{"formula": "dolerophanite (copper oxysulfate)", "xc": "r²SCAN", "calculated energy gap [eV]": 1.10}